Calculated properties

PbSiGe<sub>2</sub> (P-4m2), using the SnSiGe<sub>2</sub> cell parameters by LAK -> D(E) averaged from about 0.2 eV below to about 0.2 eV above E<sub>F</sub> 0.034 states/eV per atom
Ta<sub>2</sub>HfTiO<sub>8</sub> (Immm) by PBE -> magnetization M 0.09 μB/atom